Simulation summary

When N replacing O, plus added H, near the interface of an amorphous Al₂O₃ layer on amorphous InGaZnO₄ (2.5 Å into the a-InGaZnO₄ from interface 1) is calculated with HISS (remark: one site in one model; not checked against measurements), the Eb(H) at constant q = 0 (vs. free H atom, Eb > 0 means bound) is 4.72 eV and the E_bind of H (isolated-atom reference, positive = stable against loss of the atom), EF at the amorphous InGaZnO₄ CBM is 3.50 eV.
When H-decorated O vacancy near the interface of amorphous Al₂O₃ on amorphous SiO₂ (0.6 Å into the a-Al₂O₃ from interface 1) is calculated with HISS (remark: one site in one model; a lower structure may be missing; includes a wider rearrangement of the stack; not checked against measurements), the detachment energy of hydrogen as a free atom when the Fermi level lies at midgap of amorphous Al₂O₃ is 4.51 eV.
We ran r2SCAN on a Si vacancy with added H near the interface of SiO2 on Si(001) (model 3) (at a depth of 3.4 Å in the Si from interface 1) (remark: one site in one model; includes a wider rearrangement of the stack; not checked against measurements) and found that its Eb(H) at constant q = -1 (vs. free H atom, Eb > 0 means bound) is 3.13 eV, its Eb(H) at constant q = -2 (vs. free H atom, Eb > 0 means bound) is 2.95 eV and its binding energy referenced to a single H atom in vacuum (n-type limit with EF at the Si CBM, positive for exothermic binding) is 3.13 eV.
When the oxygen vacancy complexed with hydrogen in the vicinity of the interface of amorphous Al₂O₃ with bixbyite-type In₂O₃(001) (7.3 Å inside the bixbyite In₂O₃ layer, measured from interface 1) is calculated with HSE06 (remark: one site in one model; not checked against measurements), the Eb(H) at constant q = +1 (vs. free H atom, Eb > 0 means bound) is 2.87 eV and the H binding energy relative to the gas-phase atom (positive when bound, electron chemical potential at the CBM of bixbyite In₂O₃) is 2.81 eV.
When Al replacing Ga, plus added H, near the interface of an amorphous SiO₂ layer on amorphous InGaZnO₄ (0.3 Å into the a-InGaZnO₄ from interface 1) is calculated with HSE06 (remark: one site in one model; not checked against measurements), the binding energy Eb referenced to an isolated H atom, positive for a bound state, for the Fermi level at the valence band maximum of amorphous InGaZnO₄ is 5.68 eV, the detachment energy of hydrogen as a free atom when the Fermi level lies at midgap of amorphous InGaZnO₄ is 4.37 eV and the E_bind of H (isolated-atom reference, positive = stable against loss of the atom), EF at the amorphous InGaZnO₄ CBM is 3.06 eV.
When Ge_3≡Ge• + H near the HfO₂/Ge(001) interface (0.6 Å deep in Ge, interface 2, bottom Ge(001)/HfO₂ interface) is calculated with HISS (remark: one site in one model; a lower structure may be missing; not checked against measurements), the Eb(H) at constant q = 0 (vs. free H atom, Eb > 0 means bound) is 3.20 eV, the Eb vs. free H atom (EF = EV of Ge, positive if bound) is 3.20 eV, the binding energy relative to an isolated H atom with the Fermi level at Ge midgap (positive = bound) is 2.98 eV and the binding energy referenced to a single H atom in vacuum (n-type limit with EF at the Ge CBM, positive for exothermic binding) is 2.52 eV.
We ran r2SCAN on H-decorated O vacancy near the interface of amorphous Al₂O₃ on amorphous In₃GaZn₂O₈ (0.4 Å into the a-Al₂O₃ from interface 2) (remark: one site in one model; includes a wider rearrangement of the stack; not checked against measurements) and found that its Eb(H) at constant q = +1 (vs. free H atom, Eb > 0 means bound) is 3.47 eV.
We ran HSE06 on H-decorated O vacancy near the interface of amorphous HfO₂ on amorphous InGa₃Zn₂O₈ (0.7 Å into the a-InGa₃Zn₂O₈ from interface 1) (remark: one site in one model; a nearby site is lower; a lower state of another sort isn't counted; a lower structure may be missing; the passivant doesn't stay bonded at the defect; not checked against measurements) and found that its Eb(H) at constant q = +2 (vs. free H atom, Eb > 0 means bound) is 1.55 eV.
When a Ga dangling bond (backed by three As) with added H near the interface of Al2O3 on In0.5Ga0.5As(110) (interface 2: lower (110) face of In₀.₅Ga₀.₅As abutting Al₂O₃, 0.8 Å into In₀.₅Ga₀.₅As) is calculated with r2SCAN (remark: one site in one model; a lower structure may be missing; not checked against measurements), the Eb(H) at constant q = 0 (vs. free H atom, Eb > 0 means bound) is 3.09 eV, the H binding energy Eb (free-atom reference, EF at the In₀.₅Ga₀.₅As VBM, positive = bound) is 2.18 eV, the binding energy with respect to free atomic hydrogen for a mid-gap Fermi level in In₀.₅Ga₀.₅As (positive means favourable) is 2.27 eV and the binding energy with respect to free atomic hydrogen for a Fermi level at the In₀.₅Ga₀.₅As conduction-band edge (positive means favourable) is 2.37 eV.
When a Si dangling bond (backed by three N) with added H near the interface of SiO2 on Si3N4 (model 2) (5.4 Å into the amorphous Si3N4 from interface 1) is calculated with r2SCAN (remark: one site in one model; a lower structure may be missing; not checked against measurements), the Eb(H) at constant q = 0 (vs. free H atom, Eb > 0 means bound) is 3.66 eV and the binding energy Eb referenced to an isolated H atom, positive for a bound state, for the Fermi level at the valence band maximum of amorphous Si₃N₄ is 2.62 eV.
We ran r2SCAN on an In dangling bond (backed by two As and one O) with added H near the interface of HfO2 on In-terminated InAs(001) (d = 0.2 Å into InAs, measured from interface 1 (HfO₂ on the upper, cation-terminated (001) face of InAs)) (remark: one site in one model; a lower structure may be missing; not checked against measurements) and found that its Eb(H) at constant q = 0 (vs. free H atom, Eb > 0 means bound) is 2.64 eV, its H binding energy Eb (free-atom reference, EF at the InAs VBM, positive = bound) is 1.91 eV, its binding energy with respect to free atomic hydrogen for a mid-gap Fermi level in InAs (positive means favourable) is 1.91 eV and its binding energy with respect to free atomic hydrogen for a Fermi level at the InAs conduction-band edge (positive means favourable) is 1.91 eV.
When H-decorated O vacancy near the interface of amorphous HfO₂ on amorphous In₃GaZn₂O₈ (5.1 Å into the a-HfO₂ from interface 1) is calculated with HISS (remark: one site in one model; the defect moves or rebonds away from this site; a lower structure may be missing; the passivant doesn't stay bonded at the defect; not checked against measurements), the binding energy Eb referenced to an isolated H atom, positive for a bound state, for the Fermi level at the valence band maximum of amorphous In₃GaZn₂O₈ is 5.35 eV and the detachment energy of hydrogen as a free atom when the Fermi level lies at midgap of amorphous In₃GaZn₂O₈ is 3.76 eV.